Li₂TiO₃ (space group C2/c) by HSE06 hybrid DFT -> ΔE_f -2.75 eV atom⁻¹ [expt.: Li2TiO3 (A): formation enthalpy -1670.7 kJ/mol (298 K)]
BaGa₂SnO₆ (space group P6₃/m) by HSE06 hybrid DFT -> ΔE_f -2.09 eV atom⁻¹
WSi2 (space group P63/mmc) by HSE06+D3 -> ΔE_f -0.01 eV atom⁻¹ [expt.: WSi2 (I4/mmm): formation enthalpy -91.8 kJ/mol]
Co7Ni8Ga (space group P4/mmm) by r2SCAN meta-GGA -> ΔE_f -0.06 eV atom⁻¹